Simulation summary

Within PET-MAD (a learned potential), Al hopping along Si¹⁺-Si³⁺-O at a rough Si(001)/SiO2 interface (entry 16: Si-Si 2.34 Å, Si-O-Si 138°) is found to have a site energy difference (final site minus initial site) of -0.385 eV and a hopping barrier of 1.98 eV.
a 2-fold supercell of the ruthenium (10-11) grain boundary co-doped with carbon (interstitial site 1) and sulfur (loose substitutional site) was studied in r2SCAN, where its E_seg per defect equals -0.647 eV, its GB expansion eGB equals 0.845 Å and its RA equals 0.7679 fΩ m².
the Ru(10-13) GB with O_Ru at the expanded site was studied in r2SCAN (relaxing), where its E_seg per defect equals -0.226 eV, its GB expansion eGB equals 0.778 Å and its RA equals 0.747 fΩ m².
Tl hopping along Si³⁺-O-Si⁴⁺ at a thick Si(001)/SiO2 interface, model C (across 30: Si-O-Si 167°) was studied in PET-MAD (a learned potential), where its site energy difference (final site minus initial site) equals 1.09 eV and its hopping barrier equals 1.10 eV.